interstitial O at the asymmetric 86° grain boundary (8 -9 1 5)/(4 -3 -1 -15) in hcp Ru, site ranked 3 of 143 from the most stable by a learned potential, 0.97 solute atoms per nm² | r²SCAN | minimum O-Ru internuclear distance: 1.96 angstrom | Bader charge on the oxygen solute: -0.99 e | Voronoi cell volume of the O solute: 11.6 Å3